1. BaCu9Si4 (I4/mcm): r2SCAN per-atom electron population of the occupied Ba(5p) states 6.0, centre of gravity of the occupied Ba 5p states with respect to the Fermi energy -13.03 eV, per-atom electron population of the occupied Cu(3d) states 9.7, centre of gravity of the occupied Cu 3d states with respect to the Fermi energy -3.60 eV, per-atom electron population of the occupied Si(3p) states 3.5, centre of gravity of the occupied Si 3p states with respect to the Fermi energy -3.98 eV
2. PrNdCu2O2S2 (P4mm): r2SCAN per-atom electron population of the occupied O(2p) states 4.8, O 2p-band center vs. VBM (occupied states) -3.41 eV, per-atom electron population of the occupied S(3p) states 4.9, S 3p-band center vs. VBM (occupied states) -3.83 eV
3. Cu6Au5In (Cmmm): r2SCAN per-atom electron population of the occupied Cu(3d) states 9.8, centre of gravity of the occupied Cu 3d states with respect to the Fermi energy -2.71 eV, per-atom electron population of the occupied Au(5d) states 9.7, centre of gravity of the occupied Au 5d states with respect to the Fermi energy -4.92 eV, per-atom electron population of the occupied In(5s) states 1.3, centre of gravity of the occupied In 5s states with respect to the Fermi energy -6.50 eV
4. YCrO3 (C2/c): r²SCAN+U per-atom electron population of the occupied Y(4d) states 1.2, Y 4d-band center vs. VBM (occupied states) -3.86 eV, per-atom electron population of the occupied Cr(3d) states 4.1, Cr 3d-band center vs. VBM (occupied states) -2.35 eV, per-atom electron population of the occupied O(2p) states 5.0, O 2p-band center vs. VBM (occupied states) -3.43 eV
5. LaY2Ni2 (C2/c): r2SCAN per-atom electron population of the occupied La(5d) states 2.7, centre of gravity of the occupied La 5d states with respect to the Fermi energy -1.74 eV, per-atom electron population of the occupied La(4f) states 0.2, centre of gravity of the occupied La 4f states with respect to the Fermi energy -1.37 eV, per-atom electron population of the occupied Y(4d) states 2.0, centre of gravity of the occupied Y 4d states with respect to the Fermi energy -1.68 eV
6. hambergite (Be2(BO3)(OH)): r2SCAN per-atom electron population of the occupied H(1s) states 0.3, H 1s-band center vs. VBM (occupied states) -5.29 eV, per-atom electron population of the occupied B(2p) states 1.1, B 2p-band center vs. VBM (occupied states) -4.33 eV, per-atom electron population of the occupied O(2p) states 5.0, O 2p-band center vs. VBM (occupied states) -2.93 eV
7. C7H9N2NaO6 (P-1): r²SCAN+rVV10 per-atom electron population of the occupied C(2p) states 2.6, C 2p-band center vs. VBM (occupied states) -5.46 eV, per-atom electron population of the occupied O(2p) states 4.7, O 2p-band center vs. VBM (occupied states) -4.05 eV, per-atom electron population of the occupied N(2p) states 3.0, N 2p-band center vs. VBM (occupied states) -6.70 eV
8. Fe2Rh5ZnB2 (P4/mbm): r2SCAN per-atom electron population of the occupied Fe(3d) states 6.4, centre of gravity of the occupied Fe 3d states with respect to the Fermi energy -3.90 eV, per-atom electron population of the occupied Rh(4d) states 8.4, centre of gravity of the occupied Rh 4d states with respect to the Fermi energy -3.13 eV, per-atom electron population of the occupied Zn(3d) states 9.9, centre of gravity of the occupied Zn 3d states with respect to the Fermi energy -7.23 eV
9. Tl4SeI2 (Pbam): r²SCAN+rVV10 per-atom electron population of the occupied Tl(6s) states 1.9, Tl 6s-band center vs. VBM (occupied states) -4.66 eV, per-atom electron population of the occupied Tl(6p) states 1.0, per-atom electron population of the occupied Se(4p) states 4.5, Se 4p-band center vs. VBM (occupied states) -1.77 eV, per-atom electron population of the occupied I(5p) states 5.2
10. Sc6SeO12 (R-3): r2SCAN per-atom electron population of the occupied Sc(3d) states 1.2, Sc 3d-band center vs. VBM (occupied states) -2.37 eV, per-atom electron population of the occupied Se(4p) states 1.4, Se 4p-band center vs. VBM (occupied states) -6.05 eV, per-atom electron population of the occupied O(2p) states 4.9, O 2p-band center vs. VBM (occupied states) -1.99 eV
11. BaCuIn3 (I4mm): r2SCAN per-atom electron population of the occupied Ba(5p) states 5.9, centre of gravity of the occupied Ba 5p states with respect to the Fermi energy -13.62 eV, per-atom electron population of the occupied Cu(3d) states 9.8, centre of gravity of the occupied Cu 3d states with respect to the Fermi energy -2.89 eV, per-atom electron population of the occupied In(5s) states 1.3, centre of gravity of the occupied In 5s states with respect to the Fermi energy -5.23 eV
12. BaSr2Au8Sn3 (C2/m): r2SCAN per-atom electron population of the occupied Ba(5p) states 6.0, centre of gravity of the occupied Ba 5p states with respect to the Fermi energy -13.77 eV, per-atom electron population of the occupied Au(5d) states 9.7, centre of gravity of the occupied Au 5d states with respect to the Fermi energy -4.57 eV, per-atom electron population of the occupied Sn(5s) states 1.7, centre of gravity of the occupied Sn 5s states with respect to the Fermi energy -7.46 eV
13. Cu3Hf3S8 (R-3m): r2SCAN per-atom electron population of the occupied Cu(3d) states 9.6, centre of gravity of the occupied Cu 3d states with respect to the Fermi energy -2.11 eV, per-atom electron population of the occupied Hf(5d) states 2.6, per-atom electron population of the occupied S(3p) states 4.7, centre of gravity of the occupied S 3p states with respect to the Fermi energy -3.59 eV
14. CsPbAlTe3 (Cmcm): r²SCAN+rVV10 per-atom electron population of the occupied Te(5s) states 1.7, Te 5s-band center vs. VBM (occupied states) -10.71 eV, per-atom electron population of the occupied Te(5p) states 4.6, Te 5p-band center vs. VBM (occupied states) -2.07 eV
15. Y3Pd8Cu (R3m): r2SCAN per-atom electron population of the occupied Y(4d) states 1.9, centre of gravity of the occupied Y 4d states with respect to the Fermi energy -2.66 eV, per-atom electron population of the occupied Pd(4d) states 9.3, centre of gravity of the occupied Pd 4d states with respect to the Fermi energy -3.00 eV, per-atom electron population of the occupied Cu(3d) states 9.8, centre of gravity of the occupied Cu 3d states with respect to the Fermi energy -2.16 eV
16. LaCo4Ge4 (I4/m): r2SCAN per-atom electron population of the occupied La(5d) states 2.2, centre of gravity of the occupied La 5d states with respect to the Fermi energy -2.90 eV, per-atom electron population of the occupied La(4f) states 0.2, centre of gravity of the occupied La 4f states with respect to the Fermi energy -1.64 eV, per-atom electron population of the occupied Co(3d) states 7.9, centre of gravity of the occupied Co 3d states with respect to the Fermi energy -2.16 eV